Simulation summary

compound & symmetry & theory & result \\
\hline
BaTi(PO4)2 & C2/m & r2SCAN meta-GGA & field gradient Vzz (Ba) -8.59 ×10²¹ V/m²; field gradient's asymmetry (Ba) 0.06; quadrupole coupling size (Ba) 49.0 MHz; highest NQR line (Ba) 24.5 MHz; field gradient Vzz (Ti) -3.92 ×10²¹ V/m²; field gradient's asymmetry (Ti) 0.11 \\
Rh$_{2}$PdSn & #123 & r2SCAN meta-GGA & field gradient Vzz (Rh) -3.98 ×10²¹ V/m²; field gradient's asymmetry (Rh) 0.44; field gradient Vzz (Pd) -1.68 ×10²¹ V/m²; field gradient's asymmetry (Pd) 0.00; quadrupole coupling size (Pd) 26.9 MHz; highest NQR line (Pd) 8.06 MHz \\